[PBEsol] Si: the Si(001) surface with 1 C, 1 O and 2 H added, structure ec5e0c: energy relative to the initial configuration = -3.98 eV